compound & case & method & Os-O bond length (avg.) [Å] & Os-C bond length (avg.) [Å] & smallest intermolecular O–H separation [Å] & smallest intermolecular H–H separation [Å] & smallest intermolecular C–H separation [Å] \\
\hline
solid Os(cod)(acac)2 & molecular solid, P21/c, 4 f.u. per primitive cell, assumed isostructural with the ruthenium analogue & rev-vdW-DF2 & 2.084 & 2.157 & 2.35 & 2.13 & 2.77 \\